When a neutral C interstitial in TaRu3Si2 in P4/mmm (24-atom cell) is calculated with HISS, the near-Fermi-level density of states (DOS, window half-width ≈ 0.4 eV) is 0.231 states/eV per atom.

We ran DFT (PBEsol) on neutral Sb on the Y site in YNi4Sb2 in P4_2/mnm, #136 (28-atom supercell) and found that its near-Fermi-level density of states (DOS, window half-width ≈ 0.4 eV) is 0.767 states/eV per atom.